First-principles data

r2SCAN gives a (102)-oriented surface of orthorhombic Zr-Ta-Os-Al compound Zr₄Ta₅Os₂Al [Amm2, no. 38] a γ_surf of 2.58 J m-2.